DFT results

| Compound | Space group | Theory | Volume [A^3/atom] |
|---|---|---|---|
| ZnCr2N3 | Immm, #71 | DFT-r2SCAN | 9.1 |
| Ag4CuI5 | I-4 | r2SCAN+rVV10 | 32.8 |